| compound | space group | functional | result |
|---|---|---|---|
| orthorhombic Rb2AgCdCl5 | Cmc21 | r2SCAN+rVV10 | average net Bader charge per Rb atom 0.86 e; average net Bader charge per Ag atom 0.55 e; average net Bader charge per Cd atom 1.22 e; average net Bader charge per Cl atom -0.70 e |
| monoclinic C14H10N2O5Zn | P2/c | r2SCAN+rVV10 | average net Bader charge per N atom -0.50 e; average net Bader charge per H atom 0.20 e; average net Bader charge per Zn atom 1.43 e; average net Bader charge per C atom 0.28 e; average net Bader charge per O atom -1.27 e |
| tetragonal Ba2IrNSe | P4/mmm | r2SCAN+rVV10 | average net Bader charge per Ba atom 1.39 e; average net Bader charge per Ir atom -0.13 e; average net Bader charge per N atom -1.28 e; average net Bader charge per Se atom -1.37 e |
| monoclinic LiCa2CeTe4 | P2/m | r2SCAN+rVV10 | average net Bader charge per Li atom 0.91 e; average net Bader charge per Ca atom 1.47 e; average net Bader charge per Ce atom 1.71 e; average net Bader charge per Te atom -1.39 e |
| CrFe2Rh2 | C2/c | DFT-r2SCAN | average net Bader charge per Cr atom 0.80 e; average net Bader charge per Fe atom 0.35 e; average net Bader charge per Rh atom -0.76 e |
| C14H6Cl2F4N6 | P21/c | r2SCAN+rVV10 | average net Bader charge per C atom 0.52 e; average net Bader charge per H atom 0.27 e; average net Bader charge per N atom -0.97 e; average net Bader charge per Cl atom -0.20 e; average net Bader charge per F atom -0.67 e |
| tetragonal Ba2RuAuN | P4/mmm | r2SCAN+rVV10 | average net Bader charge per Ba atom 1.26 e; average net Bader charge per Ru atom -0.16 e; average net Bader charge per Au atom -1.01 e; average net Bader charge per N atom -1.36 e |
| Sr5Pt2Ag2 | Cmce | DFT-r2SCAN | average net Bader charge per Sr atom 1.29 e; average net Bader charge per Pt atom -1.84 e; average net Bader charge per Ag atom -1.38 e |
| hexagonal Sc10Sn3Te3 | P-62m | DFT-r2SCAN | average net Bader charge per Sc atom 1.25 e; average net Bader charge per Sn atom -2.29 e; average net Bader charge per Te atom -1.86 e |
| triclinic C14H14OSe | P-1 | r2SCAN+rVV10 | average net Bader charge per C atom -0.02 e; average net Bader charge per H atom 0.08 e; average net Bader charge per O atom -1.20 e; average net Bader charge per Se atom 0.24 e |
| rhombohedral HfPd3 | R-3m | DFT-r2SCAN | average net Bader charge per Hf atom 1.85 e; average net Bader charge per Pd atom -0.62 e |
| tetragonal WNiPt6 | I4/mmm | DFT-r2SCAN | average net Bader charge per W atom 1.43 e; average net Bader charge per Ni atom 0.21 e; average net Bader charge per Pt atom -0.27 e |
| cubic Ra2ScPuO6 | Fm-3m | r2SCAN+U | average net Bader charge per Ra atom 1.61 e; average net Bader charge per Sc atom 2.10 e; average net Bader charge per Pu atom 2.55 e; average net Bader charge per O atom -1.31 e |
| HfPdIn5 | P4/mmm | DFT-r2SCAN | average net Bader charge per Hf atom 1.15 e; average net Bader charge per Pd atom -0.80 e; average net Bader charge per In atom -0.07 e |
| triclinic FrHS2O7 | P-1 | DFT-r2SCAN | average net Bader charge per Fr atom 0.96 e; average net Bader charge per H atom 0.68 e; average net Bader charge per S atom 3.96 e; average net Bader charge per O atom -1.37 e |
| orthorhombic HfCrMn | Imma | DFT-r2SCAN | average net Bader charge per Hf atom 1.15 e; average net Bader charge per Cr atom -0.39 e; average net Bader charge per Mn atom -0.76 e |